| crystal | symmetry | functional | result |
|---|---|---|---|
| rhombohedral K2Sn2O3 | - | r2SCAN with spin–orbit coupling | r2SCAN band gap with spin-orbit coupling 1.25 eV |
| Ta5Ir4Au | P4/mmm | r2SCAN | Bader volume averaged over Ta sites 13.2 Å3; Bader volume averaged over Ir sites 18.8 Å3; Bader volume averaged over Au sites 20.1 Å3 |
| SrPdAl | Pbcm | r2SCAN | bare plasma frequency ωpl 3.24 eV; r.m.s. Fermi speed 4.85 ×10⁵ m/s; product of resistivity and mean free path 25.6 ×10⁻¹⁶ Ω m²; minimum plasma frequency 1.89 eV; maximum plasma frequency 4.45 eV; ρλ product along the best axis 15.0 ×10⁻¹⁶ Ω m² |
| Y4Mg3Mn2 | P2/m | r2SCAN | Mn–Mn nearest-neighbor distance 2.71 angstrom; Mg–Mn nearest-neighbor distance 2.97 angstrom; Y–Mn nearest-neighbor distance 2.99 angstrom; Mg–Mg nearest-neighbor distance 3.13 angstrom |
| BaAu6Sb4 | P-6 | r2SCAN | volume-normalized absorption cross section of a small nanosphere in water (400–700 nm) 15 μm²/μm³; volume-normalized absorption cross section of a small nanosphere in water (700–1350 nm) 4.7 μm²/μm³ |
| In3Ga2Bi4 | C2/m | r2SCAN+rVV10 | (ρλ)_max (worst transport axis) 23.9 ×10⁻¹⁶ Ω m² |
| Sc4InC2Sb | P-6m2 | r2SCAN | interband imaginary permittivity ε″ at 3 eV 8.1; interband imaginary permittivity ε″ at 5 eV 8.4 |
| Mn3Cr3V2O16 | P1 | r2SCAN+U | V–O nearest-neighbor distance 1.73 angstrom; Cr–O nearest-neighbor distance 1.79 angstrom; Mn–O nearest-neighbor distance 1.84 angstrom |
| C10H18N2O7Zn | P-1 | r2SCAN+rVV10 | hole DOS mass mdh 8.9 m_e; effective valence band density of states (300 K) 6.6e+20 cm⁻³; energy separation ΔE to the next valence band 0.00 eV |
| ZnGaAsS | R3m | GW (G₀W₀@r2SCAN) | calculated minimum direct energy gap 2.15 eV; quasiparticle renormalization factor Z at the VBM 0.79; Z(CBM) 0.80; calculated band gap with SOC 2.05 eV; calculated spin-orbit-corrected direct band-gap energy 2.05 eV |
| La4Ni2Al5 | P2/m | r2SCAN | Bader volume averaged over La sites 23.7 Å3; Bader volume averaged over Ni sites 20.2 Å3; Bader volume averaged over Al sites 25.2 Å3 |
| Y2AgAu3 | P-3m1 | r2SCAN | real part ε1 of the complex permittivity for 633 nm light -5.9; optical dielectric constant (imaginary part, 633 nm) 9.6 |